Q: What does PBE+U give for TiAl2BaO6 in #155?
A: The mean atomic volume is 11.1 Å³/atom.

Task: estimate the PET-OMAD-S (machine-learned potential) result for InTi in #123.
Answer: mean atomic volume 18.4 Å³/atom

Task: estimate the PBEsol result for SnAsF in F-43m (at 3 GPa).
Answer: mean atomic volume 18.6 Å³/atom

Task: estimate the PBE result for TiZrSi4 in #59 (under biaxial strain of +3% in the (010) plane).
Answer: mean atomic volume 16.3 Å³/atom